{"compound": "GaP", "system": "vacancy-hydrogen pair (Vac(Ga)–H(i)), charge 0, spin 1, about C3v symmetry, nucleus: P with 1 H at 1.41 Å and 3 Ga at 2.36 Å, 3.94 Å from the atom with the most spin", "method": "PBEsol on HSE06 geometries", "remark": "the isotropic part lacks core polarization; in a test radical the isotropic part was over 25% off the all-electron value", "isotropic ³¹P hyperfine coupling a [MHz]": -4.59, "axial ³¹P hyperfine coupling b (A∥ = a + 2b) [MHz]": -1.28}